r2SCAN on HSE06 geometries predicts that Hg replacing Zr (Hg_Zr) in monoclinic ZrO2 (charge -1, spin 1/2, about C1 symmetry, nucleus: O with 3 Zr at 2.05 to 2.16 Å, 2.68 Å from the atom with the most spin) (remark: this charge is never the stable one; in a test radical the isotropic part was over 25% off the all-electron value) has a ¹⁷O isotropic hyperfine coupling constant of -4.96 MHz and an anisotropic ¹⁷O hyperfine coupling constant b (A∥ = a + 2b) of -4.72 MHz.